First-principles data

According to r2SCAN+rVV10, a Br atom (in BrSi; bonded to Si) of reacted SiBr4 (split into BrSi (on Ru) and 3 × Br (on Ru)) on bare Ru(0001) (coverage 0.99 per nm²) (remark: other products may be lower) has an interatomic distance between bonded Br and Si atoms of 2.22 Å and a height z (z = 0 at the top heavy atom of the adsorbate-free surface) of 3.9 Å.

At the r2SCAN+rVV10 level, a Br atom (in Br3Si; bonded to Si; one of 3 alike) of reacted SiBr4 (split into Br3HOSi (with OH from the slab, with no bond to the surface) and Br (on Al)) on amorphous Al2O3 surface with OH at an areal density of 7.2 nm⁻² (coverage 0.90 × 10¹⁴ cm⁻²) (remark: one small patch, and a learned potential made the glass; the surface is metastable, as it has a lower form; other products may be lower) shows an interatomic distance between bonded Br and Si atoms of 2.23 Å and a height z (z = 0 at the top heavy atom of the adsorbate-free surface) of 1.1 Å.

According to r2SCAN+rVV10, a Br atom (bonded to Si of the surface) of reacted TiBr4 (split into Br3Ti (on Si) and Br (on Si)) on adsorbate-free Si(100) with buckled Si-Si dimers in a p(2×2) arrangement (coverage 0.85 × 10¹⁴ cm⁻²) (remark: other products may be lower) has a Br–Si(surf) bond length of 2.27 Å and a height z (z = 0 at the top heavy atom of the adsorbate-free surface) of 1.8 Å.